{"formula": "Ti4CuN2", "sg": "Cmcm, orthorhombic", "xc": "r²SCAN", "remark": "metallic, and in good metals electrons carry most of the heat", "bulk over shear modulus": 1.68, "longitudinal sound speed [km/s]": 8.10, "transverse sound speed [km/s]": 4.67, "mean sound speed [km/s]": 5.19, "Debye temperature [K]": 674, "minimum lattice thermal conductivity [W/(m K)]": 1.9}
{"formula": "Y2Pd12Sn7", "sg": "P-3, trigonal", "xc": "r²SCAN", "nearest neighbours (Pd–Sn) [Å]": 2.64, "nearest neighbours (Y–Sn) [Å]": 3.26}